compound	symmetry	case	method	remark	electron effective mass [electron masses]	measured
BeCd2ZnSe4	Pm	+1.5% biaxial strain in the (100) plane, other dimensions held	mBJ	-	0.20	-
As1 Ga1	-	-	TASK	-	0.08	electron mass = 0.068 m_e (Γ valley)
KCrO2	C2/m	-	rSCAN	-	1.75	-
O2 Pb1 Sn1	Cmc2_1	-	DFT (LDA)	-	0.27	-
Bi1 Nb1 O6 Pb2	Amm2	-	vdW-DF	doubtful	0.58	-
Ge2 Hf1 Mg1 O5	P3m1	-	rev-vdW-DF2	doubtful	0.72	-
Hf8 O13	R-3	-	DFT (LDA)	doubtful	0.71	-
F3 La4 N3	P2/m	(001) in-plane biaxial strain of -3%	DFT-PBE	-	0.65	-
CuGaSSe	Cc	-	PBE+D4	doubtful: the gap is so narrow that the bands may be inverted	0.06	-
Bi1 Cs1 F4	R-3m	pressurized to 1.5 GPa	DFT-PBEsol	doubtful	1.21	-
Cs2 Mn1 Sn1 Te4	Fddd	+3.6% [010] uniaxial strain	BLYP	-	0.30	-
BaPbTi2O6	Amm2	+1.6% uniaxial strain along [001]	DFT-PBEsol	-	0.80	-
O6 Si2 Sn1	C222	pressurized to 5 GPa	DFT-PBE	-	0.65	-
Ba1 O9 Sr2 Ti3	P-3m1	-	AM05	-	0.54	-
Ga1 O7 P1 Pb3	P6_3mc	-	DFT-r2SCAN	-	0.62	-
h-BN	-	(0001) in-plane biaxial strain of -1%	non-SCC DFTB+LJ (tight binding)	-	0.55	-